Computed values

r2SCAN+D3(BJ) run on monoclinic Hf2NbS5Te (Cm), uniaxial strain ∥ [100]: -1.5%, transverse dimensions constant finished: mean distance to the nearest neighbour = 2.529 Å, shortest distance from S to its first shell of neighbours = 2.480 Å, longest distance from S to its first shell of neighbours = 2.541 Å
GGA-PBEsol run on orthorhombic Co2NiAgAl4 (Pmm2), with the lattice vectors of Co2NiCuAl4 finished: mean distance to the nearest neighbour = 2.421 Å, mean distance from the Ag site to its 14 nearest neighbours = 2.691 Å